Computed values

When Co₄Sb₄TeSe₃ (#146) is calculated with PBEsol, the Debye temperature from elastic wave velocities is 393.0 K.
We ran PBEsol on RaSnCl₃F₃ (#1) and found that its Debye temperature from elastic wave velocities is 160.4 K.
We ran PBEsol on Co3Al2B2 (Cmmm) and found that its Debye temperature from elastic wave velocities is 621.1 K.
When Al₄PAs₃ (#38) is calculated with PET-OMAD-S (machine-learned potential), the Debye temperature from elastic wave velocities is 390.2 K.